DFT results

HSE06 hybrid DFT predicts that Sr₂Cu₂NpSe₅ (C2/m, monoclinic) has a theoretical direct band gap of 1.37 eV. HSE06 hybrid DFT gives InTa₃(PO₄)₆ (Pc, monoclinic) a theoretical direct band gap of 5.52 eV, a theoretical E_gap with SO coupling of 5.39 eV and a theoretical direct band gap with SOC of 5.44 eV.